- Y3ScIn4(110) (space group P4/mmm), 12.9 Å thick film: DFT (r2SCAN) density of states within about 0.2 eV of the Fermi level 0.706 states/eV per atom
- NbCoAl (space group Pnma), (100) surface, 12.1 Å film: TASK density of states within about 0.2 eV of the Fermi level 0.748 states/eV per atom
- CaAgCuSi2(100) (space group I-4m2), 6.2 Å thick film: SCAN+rVV10 density of states within about 0.2 eV of the Fermi level 0.308 states/eV per atom
- LaGaAl3(100) (space group I4mm), 10.6 Å thick film: hybrid DFT (HSE06) (remark: doubtful) density of states within about 0.2 eV of the Fermi level 0.414 states/eV per atom